Computed values

Q: What does RPBE give for a 2-atom Pd cluster on Mo(110) (lowest form found, unreacted with the surface) (remark: the same calculation in r2SCAN+rVV10 missed its lab check)?
A: The E_b/n relative to isolated adatoms (positive = attractive) is 0.02 eV, the single-atom removal energy, referenced to an isolated adatom on the surface is 0.03 eV and the binding energy per atom relative to free atoms (positive = bound) is 3.78 eV.

Task: estimate the rev-vdW-DF2 result for the AlN(10-10)-supported Au_3 cluster (bare support) (lowest-energy geometry found, no chemical reaction with the support) (remark: the same calculation in r2SCAN+rVV10 missed its lab check).
Answer: E_b/n relative to isolated adatoms (positive = attractive) 0.61 eV, single-atom removal energy, referenced to an isolated adatom on the surface 0.52 eV, E_form per atom (vs. bulk metal) 0.62 eV and binding energy per atom relative to free atoms (positive = bound) 2.75 eV

Task: estimate the RPBE result for Ni_5 adsorbed on pristine β-Mo2N(001) (lowest-energy geometry found, no chemical reaction with the support) (remark: the same calculation in r2SCAN+rVV10 missed its lab check; the flat form isn't level).
Answer: E_b/n relative to isolated adatoms (positive = attractive) 0.11 eV, single-atom removal energy, referenced to an isolated adatom on the surface 0.02 eV, E_form per atom (vs. bulk metal) 0.50 eV and binding energy per atom relative to free atoms (positive = bound) 3.64 eV

Task: estimate the r2SCAN+rVV10 result for Co_2 on ML 1T-PtSe2 (lowest-energy geometry found, no chemical reaction with the support) (remark: this method missed its lab check; rests on an intact structure that is metastable against reacting with the surface).
Answer: E_b/n relative to isolated adatoms (positive = attractive) 0.09 eV, single-atom removal energy, referenced to an isolated adatom on the surface 0.19 eV and binding energy per atom relative to free atoms (positive = bound) 2.44 eV

Task: estimate the r2SCAN+rVV10 result for a 5-atom Ir cluster on single-layer hexagonal BN (lowest-energy geometry found, no chemical reaction with the support) (remark: this method missed its lab check).
Answer: E_b/n relative to isolated adatoms (positive = attractive) 2.93 eV, single-atom removal energy, referenced to an isolated adatom on the surface 3.63 eV, E_form per atom (vs. bulk metal) 3.59 eV, binding energy per atom relative to free atoms (positive = bound) 3.99 eV and ΔE of fission into supported clusters of size 3 and 2 4.55 eV

Q: What does HSE06+D3(BJ)//r2SCAN+rVV10 give for W_2 cluster on the clean α-Al2O3(0001) surface (lowest-energy geometry found, no chemical reaction with the support) (remark: the same calculation in r2SCAN+rVV10 missed its lab check)?
A: The E_b/n relative to isolated adatoms (positive = attractive) is 1.45 eV, the single-atom removal energy, referenced to an isolated adatom on the surface is 2.90 eV and the binding energy per atom relative to free atoms (positive = bound) is 3.66 eV.

Q: What does RPBE give for W_3/θ-TaN(0001) with 1 ML NH occupying the next N sites (lowest-energy geometry found, no chemical reaction with the support) (remark: the same calculation in r2SCAN+rVV10 missed its lab check; rests on an intact structure that is metastable against reacting with the surface; an idealized termination)?
A: The E_b/n relative to isolated adatoms (positive = attractive) is 0.86 eV, the single-atom removal energy, referenced to an isolated adatom on the surface is 2.09 eV, the E_form per atom (vs. bulk metal) is 3.22 eV and the binding energy per atom relative to free atoms (positive = bound) is 4.44 eV.

Q: What does RPBE give for a cluster of 2 cobalt atoms on the ruthenium (0001) surface with a quarter monolayer of oxygen ordered (2×2) in hcp hollow sites (lowest-energy geometry found, no chemical reaction with the support) (remark: the same calculation in r2SCAN+rVV10 missed its lab check; rests on an intact structure that is metastable against reacting with the surface)?
A: The E_b/n relative to isolated adatoms (positive = attractive) is 0.25 eV, the single-atom removal energy, referenced to an isolated adatom on the surface is 0.50 eV, the E_form per atom (vs. bulk metal) is 1.31 eV and the binding energy per atom relative to free atoms (positive = bound) is 3.05 eV.